| formula | system | method | remark | segregation energy at the preferred site with respect to the substitutional position in bulk Mo (negative = exothermic) [eV] |
|---|---|---|---|---|
| W at the bcc Mo Σ9 (114)[1-10] symmetric tilt GB | 0.84 nm² per solute atom | r²SCAN | this method missed its lab check | 0.01 |